Si⁰–Si¹⁺–O migration step of silicon at the boundary between (111)-oriented silicon and SiO<sub>2</sub> (structural model A, entry 19, 2.30 Å Si–Si separation, 135° Si–O–Si angle) by HSE06 (VASP, on relaxed structures) → formation energy referenced to the atom in crystalline Si 2.57 eV, migration energy 0.0290 eV